Calculated properties

compound; space group; functional; calculated E_g [eV]
rhombohedral Sr6YAlB6O18; #148; HSE06; 6.82
cubic FeMgH3; #221; r2SCAN; 0.00